First-principles data

At the r2SCAN+rVV10 level, Sn2SbTe (R-3m) (remark: metallic, and in good metals electrons carry most of the heat) shows a Debye sound velocity of 1.74 km s⁻¹, a fastest elastic wave speed in any crystal direction of 3.71 km s⁻¹, a minimum sound velocity over all directions of 1.21 km s⁻¹, a Zac (polycrystalline) of 22.8 MRayl and a Cahill's glass limit of the phonon thermal conductivity at 300 K of 0.37 W/(m K).